Computed values

At the r²SCAN ΔSCF level, a Si atom (bonded to 2 O at 1.63 to 1.70 Å and 2 N at 1.64 to 1.76 Å; bonded to the added N; 2.1 Å into the amorphous SiO2 from the electrode's outer plane) at N on O's site (1.9 Å into the amorphous SiO2 from the electrode's outer plane) in a stack of TiN(001)/a-SiO2/TiN(001) stack with 1.7 extra O atoms per nm² (remark: atoms' shifts narrowly missed their lab check; one small model of the interface; the oxide's binding energies are probably too high) shows a Si 2p CEBE (zero at E_F, scale calibrated to one measured line) of 102.17 eV.